Simulation summary

Formula  System  Functional  Remark  Thermodynamic transition level ε(+2/+1) relative to the 4H-SiC valence band maximum [eV]  E_CBM − ε(+2/+1) in 4H-SiC [eV]  +2/+1 trap level above the valence band edge of amorphous SiO2 [eV]  Separation between the amorphous SiO2 conduction-band edge and the +2/+1 trap level, EC − Et [eV]  Thermodynamic transition level ε(+1/0) relative to the 4H-SiC valence band maximum [eV]  E_CBM − ε(+1/0) in 4H-SiC [eV]
C at an interstitial site near the interface between (11-20)-oriented 4H-SiC and its SiO2 overlayer  1.3 Å into the amorphous SiO2 from interface 2, bonded to 1 C + 1 H + 1 O + 1 Si at charge +2, bonded to 1 O + 2 Si at charge -2  HSE  one site in one model; a metastable level; the defect moves or rebonds away from this site; this method missed its lab check  1.26  1.88  3.39  4.08  0.29  2.85